With optPBE-vdW, we obtain for Pt3Rh5 (I-4m2, #119) (at the lattice parameters of Co5Pt3) a DOS within ~0.2 eV of E_F of 1.341 states/eV per atom.